Zr$_{2}$GeTe$_{2}$ (P$\bar{3}$c1, trigonal)
functional: r2SCAN+D4
mean atomic volume: 27 Å³/atom

RbInO$_{2}$ (C2/c, monoclinic)
functional: r2SCAN, with faces that a learned potential relaxed and DFT didn't
E$_{f}$ (5 nm NP, from slabs relaxed by MLIP, not DFT): -1.469 eV/atom

Lu2AgZn (Fm-3m), (100) surface
functional: DFT-r2SCAN
surface formation energy: 1.5 J/m^2

LaPaSe$_{2}$ (R$\bar{3}$m, rhombohedral)
functional: DFT-r2SCAN
theoretical density: 8.34 g/cm3
energy relative to competing phases: 36 meV per atom
atomization energy per atom: 5.61 eV/atom
density of states at the Fermi energy: 0.73 per eV per atom